Computed values

HSE06 run on diamond cubic Si (Fd-3m, #227), substitutional Zn impurity paired with a Ni interstitial defect, charge 0, spin 1, about C3v symmetry, nucleus: Ni with 1 Zn at 2.30 Å and 6 Si at 2.48 to 2.59 Å, part of the defect and with the most spin (remark: transition-metal guests' couplings missed their lab check; the ground state is unsure; much of the isotropic part may be the PAW potential's error; the orbital term is left out, and may be large) finished: ⁶¹Ni A-tensor principal value (smallest in magnitude) = 22.6 MHz, ⁶¹Ni principal hyperfine coupling constant of intermediate magnitude = 52.2 MHz, principal component of A(⁶¹Ni) with the largest absolute value = 52.2 MHz, core-electron contribution to the isotropic hyperfine constant A_iso of nickel-61 = 39.7 MHz